First-principles data

Crystal; Symmetry; Functional; Theoretical offset of the absorption onset above the band gap [eV]; Direct absorption onset at α = 10 μm⁻¹ [eV]; α_direct at λ = 589 nm [per μm]; Ideal solar cell efficiency η (thickness L = 0.5 μm, direct absorption) [%]
Fe2O(PO4); Pnma; r²SCAN+U shifted to the HSE06 gap; 0.04; 2.98; 5.6; 16.8
orthorhombic YbCN2; Pnma, no. 62; r²SCAN shifted to the HSE06 gap+SOC; 0.09; 2.24; 0.00; 18.8
CsNaTcI6; P312; r²SCAN+rVV10 shifted to the HSE06 gap; 0.04; 2.34; 0.00; 17.3
orthorhombic PdCs3O2; Pnnm, no. 58; r²SCAN+rVV10 shifted to the HSE06 gap; 0.11; 1.85; 0.39; 12.0